Computed values

Crystal & Symmetry & System & Method & Remark & Result \\
\hline
In4Ga3P6As & R3m & B substituting for Ga (site 1 of 3), 1 in 9 & hybrid DFT (HSE06) & doubtful: it includes the strain energy of another functional's geometry & substitution energy E$_{sub}$ 2.24 eV \\
Si$_{3}$GeS$_{8}$ & #1 & - & rVV10 & - & bulk modulus B 20 GPa \\